First-principles data

Compound, Space group, Theory, Remark, Highest zone-center phonon [cm-1]
MgCd2S3, I-4m2, r2SCAN meta-GGA, without LO-TO splitting, 352
Lu2PdAl6, P-3m1, DFT (PBEsol), without LO-TO splitting, 352
Al3As2InSb2, #156, r2SCAN meta-GGA, without LO-TO splitting, 352
AgHgInS3, #8, r2SCAN meta-GGA, without LO-TO splitting, 326